DFT results

According to r²SCAN+rVV10, tris(dimethylamino)silane adsorbed on a full inhibitor layer of aniline (bound by aniline → C6H6N* + ½ H2; 1.9 per nm²), less one molecule per cell, on bare Ru(0001) slab (1.57 nm² cell) (remark: not checked against measurements) has an adsorption energy for molecular (undissociated) adsorption, negative if favorable of -1.41 eV.
According to optB88-vdW//r²SCAN+rVV10, dicarbonyl(methylcyclopentadienyl)(nitrosyl)molybdenum adsorbed on a full inhibitor layer of acetic acid (bound by AcOH → C2H3O* + O* + ½ H2; 3.9 per nm²), less one molecule per cell, on bare Mo(110) slab (1.54 nm² cell) (remark: not checked against measurements) has an adsorption energy for molecular (undissociated) adsorption, negative if favorable of -2.35 eV.
According to optB88-vdW//r²SCAN+rVV10, WCl5 adsorbed on a-HfO$_{2}$ slab with 6.7 surface OH per nm² (1.19 nm² cell) (remark: not checked against measurements; includes a rearrangement of the surface; one patch of a glass that a learned potential made) has an adsorption energy for molecular (undissociated) adsorption, negative if favorable of -2.83 eV.
According to optB88-vdW//r²SCAN+rVV10, benzotriazole adsorbed on a-Al$_{2}$O$_{3}$ slab with 7.2 surface OH per nm² (1.11 nm² cell) (remark: not checked against measurements; includes a surface proton's move; one patch of a glass that a learned potential made; the slab has a lower form) has an adsorption energy for molecular (undissociated) adsorption, negative if favorable of -1.54 eV.